The As$_{\mathrm{Sn}}$ defect (site 1 of 2) in Ag$_{11}$CuSn$_{4}$ (Fmm2, No. 42) (1 in every 8 substituted) was studied in r2SCAN meta-GGA, where its density of states within about 0.4 eV of the Fermi level equals 0.255 states/eV per atom.
Within DFT (PBE), the (11-20) surface of TiSiC2 (P3m1) (6.5 Å film) (remark: doubtful: it includes the strain energy of another functional's geometry) is found to have a surface energy of 1.89 J/m².
A (110) film of titanium monosilicide (approximately 7 Å thick, with B on the outermost Si sites) was studied in DFT (PBE), where its density of states within about 0.2 eV of the Fermi level equals 0.785 states/eV per atom.
The (111) surface of Ta (Im-3m) (8.5 Å film) was studied in DFT (PBE), where its density of states within about 0.2 eV of the Fermi level equals 1.252 states/eV per atom.
Within DFT (PBE), the (010) surface of HfZr2CN2 (Imm2) (4.6 Å film) is found to have a density of states within about 0.2 eV of the Fermi level of 0.468 states/eV per atom.
Within DFT-LDA, a (0 0 1) slab of N$_{5}$Ti$_{4}$V (Immm, No. 71) (7.4 Å slab) is found to have a work function of 3.40 eV.
NZr$_{2}$ (P4$_{2}$/mnm, No. 136) was studied in r2SCAN meta-GGA, where its density of states within about 0.4 eV of the Fermi level equals 0.456 states/eV per atom.
Within optB88-vdW, a (0001) slab of Rh$_{3}$Si$_{2}$ (P$\bar{3}$m1, No. 164) (5.0 Å slab) is found to have a work function of 4.77 eV.
Within rev-vdW-DF2, a (11$\bar{2}$0) slab of ordered Cd$_{0.2}$Zn$_{0.8}$Se (R3m, No. 160) (8.2 Å slab) is found to have an electron affinity of 4.27 eV.
Within MACE-MPA-0 (machine-learned potential), CsErS$_{4}$ (P4/nbm, No. 125) (remark: not the ground state) is found to have a shear modulus (Hill average) of 20.34 GPa, a Young's modulus (Hill average) of 52.58 GPa, an elastic constant C11 of 70.34 GPa, an elastic constant C12 of 45.02 GPa, an elastic constant C13 of 18.12 GPa and an elastic constant C33 of 78.50 GPa.
Within vdW-DF-cx, a (1 0 0) slab of ordered W$_{0.5}$Mo$_{0.5}$ (C2/m, No. 12) (13.3 Å slab) (remark: doubtful: it includes the strain energy of another functional's geometry) is found to have a surface energy of 3.61 J/m².
A (11$\bar{2}$0) slab of AgCu$_{3}$Pt (R3m, No. 160) (8.2 Å slab) was studied in AM05, where its calculated band gap equals 0.00 eV.
The (10-10) surface of NiAs-type PtSn (P63/mmc) (7.1 Å film) was studied in DFT (PBEsol), where its surface energy equals 1.10 J/m².
AsCuSiZr (P4/nmm, No. 129) was studied in DFT (PBEsol), where its density of states within about 0.4 eV of the Fermi level equals 0.208 states/eV per atom.
Ga$_{2}$InN$_{3}$ (Cmc2$_{1}$, No. 36) was studied in PET-OMAD-S+D3(BJ) (machine-learned potential), where its formation energy equals -0.47 eV per atom.
Within DFT (PBEsol), As substituting for Sn in α-Sn (Fd-3m) (1 in 32) (remark: doubtful) is found to have a substitution energy of 0.33 eV.
Within rev-vdW-DF2, the neutral V$_{\mathrm{Se}}$ defect (site 3 of 4) in ordered W$_{0.75}$Mo$_{0.25}$Se$_{2}$ (Pmm2, No. 25) (supercell size: 24 atoms, reference: pure elements) is found to have a formation energy of 3.09 eV.
A neutral Cu interstitial in Ge5Si7 (Cm) (24-atom cell, Ge-rich) was studied in DFT (PBE), where its formation energy equals 1.50 eV.
Within DFT-LDA, the (010) surface of SiO2 (Cc) (13.1 Å film) is found to have an electron affinity of 5.32 eV. In experiments on SiO2 (amorphous), the electron affinity is 0.9 eV (298 K).
A (0 1 0) slab of ordered Ge$_{0.5}$Si$_{0.5}$O$_{2}$ (Cc, No. 9) (8.9 Å slab) was studied in HSE06@PBE, where its calculated band gap equals 3.23 eV.
The (11-20) surface of CsInO2 (P63/mmc) (8.5 Å film) was studied in LAK (remark: doubtful: it includes the strain energy of another functional's geometry), where its surface energy equals 0.45 J/m².
Within DFT (PBE), fluorite-type CoSi2 (Fm-3m) is found to have a lattice constant a of 5.372 Å, a density of 4.933 g/cm³, a mean distance to the nearest neighbour of 2.326 Å and a shortest distance between two atoms of 2.326 Å. Experiment gives it a = 5.35 Å (C1) and a density of 4.92 g/cm³ (CaF2 type).
Within vdW-DF2, the (110) surface of L10 NiFe (P4/mmm) (5.3 Å film) (remark: doubtful: it includes the strain energy of another functional's geometry) is found to have a surface energy of 2.11 J/m².
Within DFT (PBE), a (11$\bar{2}$0) slab of AlMgO$_{4}$Sc (R3m, No. 160) (8.1 Å slab) (remark: doubtful: it includes the strain energy of another functional's geometry) is found to have a surface energy of 1.21 J/m².
ordered In$_{0.75}$Ga$_{0.25}$Se$_{0.5}$S$_{0.5}$ (Pm, No. 6) was studied in PBE+D3(BJ), where its volume equals 26.5 Å³ per atom.
ordered In$_{0.25}$Ga$_{0.25}$Al$_{0.5}$N (P3m1, No. 156) was studied in DFT-LDA (remark: doubtful: it includes the strain energy of another functional's geometry), where its formation energy equals -1.05 eV per atom.
Within DFT (PBE), a (0 0 1) slab of ullmannite nickel antimony sulfide (8.9 Å slab) is found to have a work function of 4.57 eV.
HfTaSi4 (Pmma) was studied in DFT-LDA, where its lattice constant a equals 3.598 Å, its lattice constant b equals 3.570 Å, its lattice constant c equals 14.03 Å, its density equals 8.696 g/cm³, its mean distance to the nearest neighbour equals 2.521 Å and its shortest distance between two atoms equals 2.379 Å.
The Al$_{\mathrm{Zn}}$ defect in ordered Cd$_{0.5}$Zn$_{0.5}$S$_{0.5}$Se$_{0.5}$ (Pmm2, No. 25) (25% Al-doped, +2% (010) epitaxial strain ({100} in tetragonal indexing)) was studied in DFT (PBE), where its lattice constant a equals 4.101 Å, its lattice constant b equals 4.156 Å, its lattice constant c equals 6.004 Å, its mean distance from the doped site to its 4 nearest neighbours equals 2.415 Å and its change in volume per atom equals 1.030 %.
Within PET-OMat-S (machine-learned potential), a neutral Ti vacancy (site 1 of 2) in LiTi3S6 (P-3m1) (30-atom cell, from the pure elements) (remark: doubtful: it includes the strain energy of another functional's geometry) is found to have a formation energy of 7.23 eV.
A (11$\bar{2}$0) slab of LGSe (R3m, No. 160) (8.1 Å slab) was studied in DFT (PBE), where its surface energy equals 0.20 J/m².
Within DFT-LDA, the (010) surface of alpha-HGaO2 (Pnma) (7.4 Å film) is found to have an ionization potential of 7.01 eV.